Calculated properties

At the DFT (r2SCAN) level, Mg2Pt3Au3 (Pmmm) shows an average net Bader charge per Mg atom of 1.66 e, an average net Bader charge per Pt atom of -0.65 e and an average net Bader charge per Au atom of -0.45 e.
According to r2SCAN+rVV10, Sr₂AcUS₆ (P2₁/c, #14) has an average net Bader charge per Sr atom of 1.57 e, an average net Bader charge per Ac atom of 2.07 e, an average net Bader charge per U atom of 2.21 e and an average net Bader charge per S atom of -1.24 e.
According to DFT (r2SCAN), CaSO₄ (P6₂22, #180) has an average net Bader charge per Ca atom of 1.70 e, an average net Bader charge per S atom of 4.10 e and an average net Bader charge per O atom of -1.45 e.
At the r2SCAN+rVV10 level, C₁₆H₄₀CuN₁₄ (I4/m, #87) shows an average net Bader charge per Cu atom of 1.05 e, an average net Bader charge per C atom of 0.10 e, an average net Bader charge per N atom of -0.34 e and an average net Bader charge per H atom of 0.05 e.
At the r2SCAN+U level, BaCaCo₂Fe₂O₇ (P1, #1) shows an average net Bader charge per Ba atom of 1.60 e, an average net Bader charge per Ca atom of 1.60 e, an average net Bader charge per Co atom of 1.27 e, an average net Bader charge per Fe atom of 1.76 e and an average net Bader charge per O atom of -1.32 e.
At the DFT (r2SCAN) level, CsK₂AlO₃ (C2/m, #12) shows an average net Bader charge per Cs atom of 0.80 e, an average net Bader charge per K atom of 0.81 e, an average net Bader charge per Al atom of 2.52 e and an average net Bader charge per O atom of -1.65 e.
At the r2SCAN+U level, Nb₃Mo(PO₄)₆ (R3, #146) shows an average net Bader charge per Nb atom of 3.03 e, an average net Bader charge per Mo atom of 2.19 e, an average net Bader charge per P atom of 3.92 e and an average net Bader charge per O atom of -1.45 e.
At the DFT (r2SCAN) level, Y2Rh2Ag (P4/mbm) shows an average net Bader charge per Y atom of 1.66 e, an average net Bader charge per Rh atom of -1.37 e and an average net Bader charge per Ag atom of -0.59 e.
According to r2SCAN+rVV10, Li₂In₂SiSe₆ (Cc, #9) has an average net Bader charge per Li atom of 0.89 e, an average net Bader charge per In atom of 1.16 e, an average net Bader charge per Si atom of 2.31 e and an average net Bader charge per Se atom of -1.07 e.
At the DFT (r2SCAN) level, La₂Rh₄AgSb₃ (P-4m2, #115) shows an average net Bader charge per La atom of 1.61 e, an average net Bader charge per Rh atom of -0.75 e, an average net Bader charge per Ag atom of -0.17 e and an average net Bader charge per Sb atom of -0.01 e.
According to DFT (r2SCAN), BaBePuN3 (P21/m) has an average net Bader charge per Ba atom of 1.44 e, an average net Bader charge per Be atom of 1.70 e, an average net Bader charge per Pu atom of 2.11 e and an average net Bader charge per N atom of -1.75 e.
At the DFT (r2SCAN) level, Rb₂KZrOF₅ (I4mm, #107) shows an average net Bader charge per Rb atom of 0.91 e, an average net Bader charge per K atom of 0.88 e, an average net Bader charge per Zr atom of 2.71 e, an average net Bader charge per O atom of -1.30 e and an average net Bader charge per F atom of -0.82 e.
At the DFT (r2SCAN) level, UCu₄Ag (F-43m, #216) shows an average net Bader charge per U atom of 1.44 e, an average net Bader charge per Cu atom of -0.26 e and an average net Bader charge per Ag atom of -0.38 e.
At the r2SCAN+rVV10 level, FrAgThS3 (Cmcm) shows an average net Bader charge per Fr atom of 0.83 e, an average net Bader charge per Ag atom of 0.27 e, an average net Bader charge per Th atom of 2.34 e and an average net Bader charge per S atom of -1.15 e.
At the DFT (r2SCAN) level, Zr₂AgC (R-3m, #166) shows an average net Bader charge per Zr atom of 1.61 e, an average net Bader charge per Ag atom of -1.01 e and an average net Bader charge per C atom of -2.20 e.
According to DFT (r2SCAN), SrCu₅Au₇ (Imm2, #44) has an average net Bader charge per Sr atom of 1.44 e, an average net Bader charge per Cu atom of 0.23 e and an average net Bader charge per Au atom of -0.37 e.
At the r2SCAN+rVV10 level, CaPbGeCl6 (P42nm) shows an average net Bader charge per Ca atom of 1.60 e, an average net Bader charge per Pb atom of 1.36 e, an average net Bader charge per Ge atom of 1.23 e and an average net Bader charge per Cl atom of -0.70 e.
At the DFT (r2SCAN) level, Ba₅ZnIn₄ (P4/mmm, #123) shows an average net Bader charge per Ba atom of 1.11 e, an average net Bader charge per Zn atom of -1.03 e and an average net Bader charge per In atom of -1.13 e.
At the DFT (r2SCAN) level, SrAu₁₁Ga (C2/m, #12) shows an average net Bader charge per Sr atom of 1.52 e, an average net Bader charge per Au atom of -0.21 e and an average net Bader charge per Ga atom of 0.77 e.
At the DFT (r2SCAN) level, UNi₂B₂C (I4/mmm, #139) shows an average net Bader charge per U atom of 1.81 e, an average net Bader charge per Ni atom of -0.14 e, an average net Bader charge per B atom of 0.42 e and an average net Bader charge per C atom of -2.38 e.
At the DFT (r2SCAN) level, Sr₃In₂Ga₃ (Cmcm, #63) shows an average net Bader charge per Sr atom of 1.31 e, an average net Bader charge per In atom of -0.59 e and an average net Bader charge per Ga atom of -0.92 e.
At the DFT (r2SCAN) level, BiInO3 (Pcca) shows an average net Bader charge per Bi atom of 1.93 e, an average net Bader charge per In atom of 1.90 e and an average net Bader charge per O atom of -1.28 e.
According to DFT (r2SCAN), Cu2ZnAl (Pmm2) has an average net Bader charge per Cu atom of -0.68 e, an average net Bader charge per Zn atom of 0.06 e and an average net Bader charge per Al atom of 1.30 e.
At the DFT (r2SCAN) level, La₄RhIrAu₂ (P2/m, #10) shows an average net Bader charge per La atom of 1.45 e, an average net Bader charge per Rh atom of -1.62 e, an average net Bader charge per Ir atom of -1.81 e and an average net Bader charge per Au atom of -1.19 e.